Calculated properties

r²SCAN+rVV10 run on monoclinic AgInMgSe3 (#8) finished: lattice thermal conductivity in its best direction at 300 K by the Boltzmann equation in r2SCAN = 1.50 W/(m K)
HSE06+D3 run on rhombohedral InSb3Se6 (#160) finished: calculated least direct gap = 0.36 eV, density = 6.28 g/cm³, energy above competing phases = 17 meV/atom
r2SCAN meta-GGA run on cubic HfRe2Ta (#225) finished: ratio of the second-greatest to the greatest of the three principal plasma energies = 1, share of sunlight that a flat surface absorbs = 43 %, transmittance of daylight through a film 200 nm thick = 0.00 %, plasmonic quality −ε1/ε2 at 555 nm = 0.00, reflectance at 555 nm = 46 %, contrast of the reflectance between polarisations at 555 nm = 0 points
r2SCAN meta-GGA run on rhombohedral B6Co12Y (#166) finished: density = 7.71 g/cm³, energy above competing phases = 24 meV/atom, cohesive energy = 5.40 eV/atom, states at Fermi level = 0.58 per eV per atom